DFT results

formula; case; method; lowest Wiberg bond order from Ta to the ligand's phenolic O; highest Wiberg bond order from Ta to the ligand's phenolic O; smallest Ta–O(hydroxide) Wiberg bond index (WBI); largest Ta–O(hydroxo) Wiberg bond index; Wiberg bond index (WBI) of the Ta–water bond
aqueous [Ta(C6H4O2)(OH)3(H2O)]; "distorted octahedral, singlet, ligand bound by 2 phenolic O; ligand, in any protonation state: catecholate"; ωB97M-V/SMD//B3LYP-D4 with no outer waters; 0.65; 0.70; 0.91; 0.93; 0.28